Compound  Symmetry  System  Theory  Remark  Result
ScCuZrSe<sub>4</sub>  No. 74  neutral missing selenium atom (next to 1 Cu, 1 Sc and 2 Zr), 28-atom host supercell, chemical potentials taken from the elemental phases  r²SCAN+D3(BJ)  doubtful: it includes the strain energy of another functional's geometry  formation energy 4.07 eV
Ca8Y  I4/mmm  -  DFT (LDA)  doubtful: it includes the strain energy of another functional's geometry  heat of formation 0.08 eV/atom
Rh<sub>5</sub>Pt<sub>2</sub> (1 0 1)  No. 139  t<sub>film</sub> = 8.0 Å  SOGGA  doubtful: it includes the strain energy of another functional's geometry  surface energy 2.85 J m-2
Sn<sub>2</sub>PtSe<sub>6</sub>  No. 148  two-dimensional structure, 1L  DFT-HSE06  doubtful: it includes the strain energy of another functional's geometry  heat of formation -0.46 eV/atom
ScPt<sub>2</sub>Zn  No. 139  neutral scandium-on-platinum antisite, periodic cell with 32 atoms  optB88-vdW  -  mean density of states in a window of roughly ±0.4 eV centred on E<sub>F</sub> 0.380 states/eV per atom
ZrBi (1 0 1)  No. 129  t<sub>film</sub> = 13.4 Å  DFT-HSE06  -  mean density of states in a window of roughly ±0.2 eV centred on E<sub>F</sub> 0.500 states/eV per atom
beta-Y<sub>2</sub>Si<sub>2</sub>O<sub>7</sub>  -  scandium replacing yttrium, 25% Sc-doped  DFT-HSE06  -  a-axis length 6.785 Å; unit cell dimension b 8.856 Å; c lattice constant 4.711 Å; mean dopant–neighbour distance over the 6 closest atoms 2.143 Å; per-atom volume change ΔV/V<sub>0</sub> -3.259 %
Ca2MnO3  P-3m1  In substituting for Mn, 1 in 4  DFT-r2SCAN  -  a-axis length 3.357 Å; c lattice constant 8.103 Å; mean dopant–neighbour distance over the 6 closest atoms 2.362 Å; per-atom volume change ΔV/V<sub>0</sub> 3.015 %